## Ti3Pt2NiSi3 [P3m1], (11-20) surface, 4.1 Å film
HSE06 hybrid DFT results
CBM depth below vacuum: 3.8 eV

## Ti-Cu-Ga compound Ti4CuGa5 [P4/m, No. 83], (110)-oriented surface, 17.5 Å thick
HSE06 hybrid DFT results
remark: doubtful: it includes the strain energy of another functional's geometry
specific surface energy: 2.2 J/m2

## mercury zinc tin antimonide (HgZnSn2Sb4) [I-4, No. 82]
PET-OMat-S (machine-learned potential) results
Voigt–Reuss–Hill shear modulus: 15.63 GPa
polycrystalline Young's modulus (Hill): 40.97 GPa
stiffness matrix element C11: 47.23 GPa
stiffness matrix element C12: 30.15 GPa
stiffness matrix element C13: 30.25 GPa
stiffness matrix element C33: 49.33 GPa

## Zn4SiGeO8 [I-4, No. 82]
r2SCAN meta-GGA results
strong-absorption onset (α = 10 μm⁻¹): 4.412 eV
reflectance at 589 nm: 9.078 %
real part of the complex refractive index at 589 nm: 1.863
extinction coefficient at 589 nm: 0.000
real part of the complex refractive index at 193 nm: 1.925
extinction coefficient at 193 nm: 0.320

## CdSe [Fm-3m], W substituting for Cd, 1 in 16
HSE06 hybrid DFT results
theoretical widest gap in the density of states around E_F: 0.302 eV
theoretical gap between the highest occupied and lowest unoccupied levels: 0.000 eV
observed: undoped CdSe (phase not stated): band gap 1.74 eV (bulk, direct)

## palladium zinc phosphide (Pd8Zn2P) [P4/mmm, No. 123], Hg substituting for Zn, sublattice concentration 1/8
HSE06 hybrid DFT results
mean density of states in a window of roughly ±0.4 eV centred on E_F: 0.402 states/eV per atom

## NiCo8B2Si4 [I-42m, No. 121], neutral B vacancy defect, 30 atoms per supercell, pure elements as reference
DFT (PBEsol) results
formation enthalpy: 2.1 eV

## Pt-Ni compound PtNi2, thin (010)-oriented layer, roughly 11 Å in thickness, outermost Ni sites occupied by Co
r2SCAN meta-GGA results
E_vac − E_F: 5.0 eV